CdTe, (1 1 0) face, 11.4 Å thick film
functional: vdW-DF
electron affinity: 3.7 eV
observed: CdTe (F-43m): electron affinity 4.28 eV (p-type)

Ge₄H, two-dimensional crystal, bromine replacing the outermost hydrogen
functional: DFT-HSE06
electron affinity: 5.2 eV

HfSnS₄ (Pc, monoclinic), (0 1 0) face, 6.3 Å thick film
functional: DFT-PBEsol
electron affinity: 5.4 eV

BiSbSeTe₂, two-dimensional crystal
functional: PW91
electron affinity: 4.6 eV

SrLi₄CTe (R3m, rhombohedral), (112̄0) face, 6.4 Å thick film
functional: DFT-HSE06
remark: doubtful: the cells may differ in a second way, such as a distortion that only some of them made, so their differences needn't come from the stated change
electron affinity: 2.6 eV

PbSnO₂ (P4mm, tetragonal), two-dimensional crystal, thickness of 3 layers
functional: DFT (LDA)
remark: doubtful
electron affinity: 2.4 eV

B₂NP (P3m1, trigonal), (112̄0) face, 7.2 Å thick film
functional: DFT-PBE
electron affinity: 3.9 eV

rock-salt ZnO, (0 0 1) face, 13.0 Å thick film
functional: DFT-r2SCAN
electron affinity: 4.2 eV
observed: ZnO (P63mc): electron affinity 4.4 eV (approximate value)